Simulation summary

Compound  Case  Theory  Surface deformation energy [eV]  Energy cost of distorting the adsorbate from its free geometry to its adsorbed geometry [eV]  Interaction energy of adsorbate and substrate frozen in their adsorbed geometries [eV]  Nonlocal correlation contribution to the adsorption energy (dispersion) [eV]  ΔZPE of adsorption [eV]  Highest adsorbate harmonic frequency [cm^-1]
SOCl2 on hydroxylated α-cristobalite SiO2(101) with 4.9 Q3 silanols per nm²  0.61 intact molecules per nm²  r2SCAN+rVV10  0.11  0.01  -0.65  -0.20  0.02  1208
WCl5 adsorbed on Si(111), with one H on each top Si atom  coverage 0.87 per nm², intact  r2SCAN+rVV10  0.06  0.27  -0.72  -0.39  0.02  403